Simulation summary

an adlayer of SiF on Si-terminated Mo3Si(110), 1.35 nm² cell by rev-vdW-DF2 (remark: at best metastable in rev-vdW-DF2; a forced packing, past saturation) → work function (14.0 per nm²) 6.48 eV, mean Bader charge per adsorbate (14.0 per nm²) -0.03 e